1. NbMoPd [P4/nmm], +2% biaxial strain in the (001) plane, other dimensions held: DFT (r2SCAN) mean distance to the nearest neighbour 2.739 Å, shortest distance from Pd to its first shell of neighbours 2.719 Å, longest distance from Pd to its first shell of neighbours 3.305 Å
2. Ca2CdSeO6 [R3], on the lattice of Ca2CdTeO6: DFT (r2SCAN) mean distance to the nearest neighbour 1.986 Å, mean distance from the Se site to its 6 nearest neighbours 1.842 Å